Calculated properties

## YSc2AlN4 in C2, +1.5% biaxial strain parallel to (100), zero out-of-plane strain
PBEsol results
strain energy E_s: 7.605 meV atom⁻¹
mean in-plane stress σ_∥ (positive = tensile): 7.166 GPa

## ZrPtS4, isolated sheet, ΔL/L_0 = +2% along the in-plane direction orthogonal to a shortest lattice vector, other dimensions clamped
GFN1-xTB (tight binding) results
strain energy E_s: 1.773 meV atom⁻¹
uniaxial stress (tension positive): 0.783 N/m

## BaSrHfZrO6 in Pmmm, -0.5% [001] uniaxial strain
PBEsol results
strain energy E_s: 0.273 meV atom⁻¹
uniaxial stress σ (positive in tension): -1.173 GPa

## B1 magnesium telluride, +1% [111] uniaxial strain
PBE+D3(BJ) results
strain energy E_s: 0.622 meV atom⁻¹
uniaxial stress σ (positive in tension): 0.797 GPa

## Li2ZrTeO6 in R3, +1.6% biaxial strain in the (0001) plane
PBE results
strain energy E_s: 3.350 meV atom⁻¹
mean in-plane stress σ_∥ (positive = tensile): 3.276 GPa

## WMoO6 in P4cc, (100)-plane biaxial strain: -0.5%
PBEsol results
strain energy E_s: 0.348 meV atom⁻¹
mean in-plane stress σ_∥ (positive = tensile): -0.857 GPa

## Co3Cu in I4/mmm, (110)-plane biaxial strain: +0.8%
PET-OMat-S (machine-learned potential) results
strain energy E_s: 1.453 meV atom⁻¹
mean in-plane stress σ_∥ (positive = tensile): 2.623 GPa

## Sn2GeTe3 in P-3m1, +2.4% uniaxial strain along [1-100], other dimensions held
LDA results
strain energy E_s: 3.663 meV atom⁻¹
uniaxial stress σ (positive in tension): 1.856 GPa

## Al3In in I4/mmm, -1% biaxial strain in the (001) plane
PET-OMat-S (machine-learned potential) results
strain energy E_s: 0.971 meV atom⁻¹
mean in-plane stress σ_∥ (positive = tensile): -0.772 GPa

## D022 VNi3, +1% [001] uniaxial strain
MEAM (force field) results
strain energy E_s: 0.986 meV atom⁻¹
uniaxial stress σ (positive in tension): 2.717 GPa

## ThAu in Cmcm, (001)-plane biaxial strain: +1.5%
SevenNet-l3i5 (machine-learned potential) results
strain energy E_s: 2.638 meV atom⁻¹
mean in-plane stress σ_∥ (positive = tensile): 1.079 GPa

## gamma-GaSe in R3m, -0.75% biaxial strain in the (0001) plane
PBE+D3(BJ) results
strain energy E_s: 1.131 meV atom⁻¹
mean in-plane stress σ_∥ (positive = tensile): -0.857 GPa

## barium antimonate (BaSb2O6) in P-31m, (0001)-plane biaxial strain: +1.6%
SevenNet-0 (machine-learned potential) results
strain energy E_s: 5.777 meV atom⁻¹
mean in-plane stress σ_∥ (positive = tensile): 3.497 GPa

## MgCd2Zn2O5 in C2/m, -1.5% uniaxial strain along [100]
MACE-MPA-0 (machine-learned potential) results
strain energy E_s: 1.192 meV atom⁻¹
uniaxial stress σ (positive in tension): -2.230 GPa

## MgCd2ZnO4 in Pm, +1.8% shear strain between [100] and [010]
r2SCAN results
strain energy E_s: 0.403 meV atom⁻¹
shear stress σ_s: 0.506 GPa

## hexagonal lanthanum oxide, -3% biaxial strain parallel to (0001), zero out-of-plane strain
PET-MAD-S 1.6+D3(BJ) (machine-learned potential) results
strain energy E_s: 32.87 meV atom⁻¹
mean in-plane stress σ_∥ (positive = tensile): -11.71 GPa

## Tl2TaNbO6 in P4/mmm, +3% [110] uniaxial strain
r2SCAN results
remark: doubtful: it includes the strain energy of another functional's geometry
strain energy E_s: 4.805 meV atom⁻¹

## WMo3S8 in Imm2, under uniaxial strain of -3% in the [001] direction, other dimensions fixed
rev-vdW-DF2 results
strain energy E_s: 12.59 meV atom⁻¹
uniaxial stress σ (positive in tension): -7.522 GPa

## SnGeSi2O8 in C2, +3.6% biaxial strain parallel to (001), zero out-of-plane strain
MACE-MPA-0 (machine-learned potential) results
strain energy E_s: 7.027 meV atom⁻¹
mean in-plane stress σ_∥ (positive = tensile): 1.791 GPa

## CsCl-type AuZn, (001)-plane biaxial strain: -3.6%
LDA results
remark: doubtful
strain energy E_s: 6.283 meV atom⁻¹

## cupric oxide (CuO) in P42/mmc, under uniaxial strain of +1.5% in the [001] direction, other dimensions fixed
PET-OMAD-S (machine-learned potential) results
strain energy E_s: 2.511 meV atom⁻¹
uniaxial stress σ (positive in tension): 4.960 GPa

## orthorhombic perovskite calcium titanate, under uniaxial strain of +1% in the [001] direction, other dimensions fixed
PET-MAD-S 1.6 (machine-learned potential) results
strain energy E_s: 1.097 meV atom⁻¹
uniaxial stress σ (positive in tension): 3.102 GPa

## Mo2SeS3, sheet, -1.6% biaxial strain in its plane
CHGNet 0.3.0 (machine-learned potential) results
strain energy E_s: 8.490 meV atom⁻¹
average in-plane stress σ_2D (+ tensile, − compressive): -2.744 N/m

## GaAl3AsSb3 in Cm, (100)-plane biaxial strain: -2%
PET-OMAD-S (machine-learned potential) results
strain energy E_s: 8.172 meV atom⁻¹
mean in-plane stress σ_∥ (positive = tensile): -2.439 GPa